| Crystal | Symmetry | System | Theory | Remark | Result |
|---|---|---|---|---|---|
| GaP(110) (clean surface) | - | etch step *GaCl + Cl2(g) → *GaCl-Cl + Cl (on 1 P), where Cl is shared with Ga (Cl2 splitting its Cl-Cl bond; once the site has reacted with 1 Cl2), computational cell spanning 1.25 nm² in the surface plane | r2SCAN+rVV10 | the molecule first splits at other atoms; the saddle covers only a later part of the step | Δμz per cell (TS − initial surface, z pointing out of the surface) 0.01 e Å |
| the gas-phase protolysis RhF6 + CH3C(O)OH → Rh(CH3C(O)O)F5 + HF | - | - | transition-state theory with Eckart tunneling on PW6B95-D3(BJ)//ωB97X-D3(BJ) | the same calculation in ωB97M-V missed its lab check on rates; overstated, as the saddle lies below the reactants | base-10 logarithm of the limiting high-pressure rate constant k∞ in cm³ molecule⁻¹ s⁻¹ at 100 °C -11.1; base-10 logarithm of the limiting high-pressure rate constant k∞ in cm³ molecule⁻¹ s⁻¹ at 200 °C -11.4; base-10 logarithm of the limiting high-pressure rate constant k∞ in cm³ molecule⁻¹ s⁻¹ at 300 °C -11.5; base-10 logarithm of the limiting high-pressure rate constant k∞ in cm³ molecule⁻¹ s⁻¹ at 400 °C -11.6 |
| β-Si3N4 | P63/m | Ge on Si's site next to Ge on Si's site, charge -1, spin 1/2, about C1 symmetry, nucleus: Si with 4 N at 1.65 to 1.74 Å, 3.02 Å from the atom with the most spin | hybrid DFT (HSE06) | this charge is never the stable one; the isotropic part lacks core polarization | ²⁹Si Fermi contact term -41.3 MHz; anisotropic ²⁹Si hyperfine constant b (A∥ = a + 2b) -4.36 MHz |
| reaction TiCpCl3* + SiH3* → TiCpCl2* + SiH3Cl* on Si/Ti-terminated C54-TiSi2(131) (axes a < b < c) | - | - | optB88-vdW//rev-vdW-DF2 | the same calculation in rev-vdW-DF2 missed its lab check; a much lower path may exist | activation energy relative to the separately adsorbed reactants 1.86 eV |
| H-terminated diamond(111), with one H on each top C atom | - | ordered monolayer of the alkyne C6H10 (C-H* + R-C≡CH → C-CH=CHR*, R = butyl), 3.65 molecules per square nanometre, with 1 in the computational cell | optB88-vdW on rev-vdW-DF2 geometries | this kind of calculation missed its lab check; such changes were mostly too negative | coating-induced vacuum level shift without band bending -0.44 eV |
| a-InGaO (In:Ga = 1:1) | - | O atom (bonded to 3 In at 2.03 to 2.10 Å), quenched structure 7, no defects | LAK on r2SCAN geometries | such values missed their lab check; a learned potential made the glass | ¹⁷O C_Q 4.14 MHz |
| a-GaZnO (Ga:Zn = 2:1) | - | O atom (neighbours Ga at 1.84 Å (which has 5 O), Ga at 1.85 Å (4 O), Ga at 1.86 Å (4 O)), melt-quench model no. 3, without defects, 1 eV smearing, energy calibration from the experimental ZnO peak position | r2SCAN with a full core hole | such values missed their lab check; a learned potential made the glass | O K-edge absorption onset at a cross section of 0.25 Mb 533.66 eV; E_centroid (O K-edge XAS, 528–548 eV) 538.84 eV; oxygen K-edge absorption peak energy (1st of 3 peaks) 536.7 eV; photon energy of O K-edge absorption peak 2 of 3 539.0 eV; hν at O K-edge XAS peak 3 of 3 544.7 eV |
| cubic cobalt | Fm-3m | free-standing (110) nanofilm (thickness 1.84 nm), 15-layer slab at 300 K, current in the [1-10] direction, from site projections within atomic spheres | DFT (PBEsol) | a lower magnetic state may have been missed | relative contribution of atomic layer 7 from the top to the ballistic conductance 7.2 %; relative contribution of atomic layer 8 from the top to the ballistic conductance 6.8 %; relative contribution of atomic layer 9 from the top to the ballistic conductance 7.2 %; relative contribution of atomic layer 10 from the top to the ballistic conductance 6.8 %; relative contribution of atomic layer 11 from the top to the ballistic conductance 6.8 %; relative contribution of atomic layer 12 from the top to the ballistic conductance 6.3 % |
| SiH3 on Ru/Si-terminated CsCl-type RuSi(110) precovered with 8.2 Si atoms per square nanometre | - | 0.97 nm² of surface per periodic cell | optB88-vdW//rev-vdW-DF2 | the same calculation in rev-vdW-DF2 missed its lab check on clean surfaces; a pose with a barely broken bond is lower; an adsorbed state may be short-lived | formation energy w.r.t. SiH4(g) + H2(g) -0.72 eV; E_ads − E_ads(clean surface), positive if weaker 0.48 eV |
| fcc Rh Σ7 (321)[-111] symmetrical tilt boundary containing Ta | - | areal solute density 1/0.81 nm⁻² | RPBE | the same calculation in r2SCAN missed its lab check | E_seg at the most favorable segregation site, relative to a substitutional site in bulk Rh (negative if bound) -0.05 eV |
| NbF2Cl2 + Cl⁺ + 2e⁻ channel in the electron ionization of gas-phase NbF2Cl3 | - | - | CCSD(T)//ωB97X-D3(BJ) | not checked against measurements; some of this molecule's thresholds have a large triples correction | thermochemical onset at 0 K 16.15 eV |
| COOH adsorbed on Mo(321) precovered with 7.2 Cl per nm² | - | 1.11 nm² cell | r2SCAN+rVV10//rev-vdW-DF2 | the same calculation in rev-vdW-DF2 missed its lab check on clean surfaces | formation energy referenced to gas-phase H2O, CH4 and H2 1.04 eV; E_ads − E_ads(clean surface), positive if weaker 0.62 eV |
| Ti interstitial in a-HfAl2O5 | - | in charge state +4, mean value across supercells | PBEsol on r2SCAN geometries | not checked against measurements; a learned potential made the glass; a lower path may be missing | barrier for 10 Å migration out of its deepest site 4.58 eV |
| interstitial Rh atom in a-SiO2 with an OH:Si ratio of 1:6 | - | q = +2, ensemble mean over amorphous models, lowest-energy site in each | DFT (r2SCAN) | this method missed its lab check; the glass is a bond-switching model | d_min(Rh–X), X = any neighbouring atom 2.16 angstrom |
| α-Ga2O3 (R-3c) with Hf on 6.25% of the Ga sites (2.6×10²¹ cm⁻³) | - | periodic array of neutral dopants, at the undoped r2SCAN lattice, no spin-orbit coupling | DFT (r2SCAN) | the same calculation in HSE06 missed its lab check | optical effective mass along the c axis (undoped host, rigid bands, same electron concentration) 0.563 mₑ; optical effective mass normal to c of the undoped host at the same electron density in the rigid-band approximation 0.526 mₑ |
| aluminum (110) (clean starting surface, added fluorine coverage 8.9 nm⁻²) | - | recoil ejection of AlF from the surface, 6.032 eV outward recoil normal to the surface applied to all of AlF including shared ligands, one trajectory, 7 Al-Al and 1 F-Al bonds to the surface, Al 4.31 Å below the highest atom, A = 0.90 nm², T = 0 K | r2SCAN molecular dynamics | - | greatest atomic displacement in the substrate at the instant the recoiling AlF escapes 2.95 angstrom |